Simulation summary

Li2FeSiO4 (space group Pmn21), (120) surface, ending in Li over FeO, half a plane of O and LiO; r2SCAN+U; lowest empty surface level below the bottom of the conduction band: 0.12 eV; directionally averaged tensile surface stress: -0.2 N/m
AlCrSbO6(100) slab (space group P42nm, tetragonal), outermost layer 3 O, subsurface AlCrSb; r2SCAN+U; ESS − EV (filled surface states): 0.45 eV; directionally averaged tensile surface stress: 1.6 N/m
Cu2ZnSiSe3S(001) slab (space group Cm, monoclinic), outermost layer a half layer of Cu, subsurface 2 Se, from the bulk band edges; HSE06; VBM depth below vacuum: 5.06 eV
RuRh4Al5(001) slab (space group P4/mmm, tetragonal), outermost layer a half layer of Al, subsurface Rh, Al and Rh; r2SCAN; vacuum work function: 4.28 eV